Within DD-r2SCAN, a P dopant on an O site in α-quartz silicon dioxide (P3_221, trigonal) (total spin moment of 0 μB in the +3 charge state and 1 μB in the +2 charge state) (remark: it has rearranged away from the named sites; one charge is never the lowest (negative U); an unsure charge correction) is found to have a (3+/2+) CTL above the VBM of 2.69 eV and a (3+/2+) CTL below the CBM of 7.89 eV.